In experiments on Si0.5Ge0.5 (alloy, amorphous), the optical gap is 1.43 eV (film, hydrogenated a-Si,Ge:H, about 50 at.% Ge, magnetron sputtered, Tauc plot). When SiGe in P3m1 (+2% biaxial strain in the (10-10) plane) is calculated with PBEsol0, the calculated band-gap energy is 1.40 eV.